Computed values

compound & symmetry & case & method & remark & result \\
\hline
OTi$_{5}$ & C2/c & helium interstitial defect (He$_{\mathrm{i}}$) & r²SCAN & - & binding energy for single-He insertion -2.82 eV; relaxation volume of one He interstitial 5.7 Å^3; ΔM$_{tot}$ of the cell on adding one He atom 0.00 Bohr magnetons \\
Y2ScSiC & Cmcm & interstitial He & r²SCAN & in a cell of 40 atoms & binding energy for single-He insertion -1.24 eV; relaxation volume of one He interstitial 1.3 Å^3 \\
Hf$_{4}$N$_{8}$TiZr$_{2}$ & I4/mmm & helium interstitial defect (He$_{\mathrm{i}}$) & r²SCAN & - & binding energy for single-He insertion -0.68 eV; relaxation volume of one He interstitial 1.3 Å^3; ΔM$_{tot}$ of the cell on adding one He atom 0.00 Bohr magnetons \\
Hf$_{4}$N$_{9}$Y$_{4}$ & Immm & helium interstitial defect (He$_{\mathrm{i}}$) & r²SCAN & - & binding energy for single-He insertion -0.39 eV; relaxation volume of one He interstitial 1.1 Å^3; ΔM$_{tot}$ of the cell on adding one He atom 0.00 Bohr magnetons \\
Cu$_{3}$O$_{8}$Sc$_{4}$ & R$\bar{3}$m & helium interstitial defect (He$_{\mathrm{i}}$) & r²SCAN & - & binding energy for single-He insertion -0.37 eV; relaxation volume of one He interstitial 0.9 Å^3; ΔM$_{tot}$ of the cell on adding one He atom 0.00 Bohr magnetons \\
C$_{7}$Na$_{2}$Ta$_{6}$ & R$\bar{3}$m & helium interstitial defect (He$_{\mathrm{i}}$) & r²SCAN & in a cell of 45 atoms & binding energy for single-He insertion -0.73 eV; relaxation volume of one He interstitial 6.5 Å^3 \\
C$_{8}$Hf$_{2}$O$_{8}$YZr$_{10}$ & C2/m & helium interstitial defect (He$_{\mathrm{i}}$) & r²SCAN & - & binding energy for single-He insertion -0.26 eV; relaxation volume of one He interstitial 2.5 Å^3; ΔM$_{tot}$ of the cell on adding one He atom 0.00 Bohr magnetons \\
K$_{2}$O$_{3}$Si & Cmce & helium interstitial defect (He$_{\mathrm{i}}$) & r²SCAN & - & binding energy for single-He insertion -0.43 eV; relaxation volume of one He interstitial 7.2 Å^3 \\
CaPd2O5 & P-1 & interstitial He & r²SCAN & in a cell of 16 atoms & binding energy for single-He insertion -0.43 eV; relaxation volume of one He interstitial 3.4 Å^3 \\
Ga$_{3}$Hf$_{5}$ & P6$_{3}$/mcm & helium interstitial defect (He$_{\mathrm{i}}$) & r²SCAN & in a cell of 16 atoms & binding energy for single-He insertion -2.25 eV; relaxation volume of one He interstitial 4.8 Å^3 \\
Nb3AsS3 & P63/m & interstitial He & r²SCAN & - & binding energy for single-He insertion -0.02 eV; relaxation volume of one He interstitial 0.3 Å^3; ΔM$_{tot}$ of the cell on adding one He atom 0.00 Bohr magnetons \\
Hf$_{4}$KN$_{9}$Nb$_{2}$ & C2/m & helium interstitial defect (He$_{\mathrm{i}}$) & revTPSS & in a cell of 16 atoms & binding energy for single-He insertion -0.06 eV; relaxation volume of one He interstitial 2.1 Å^3 \\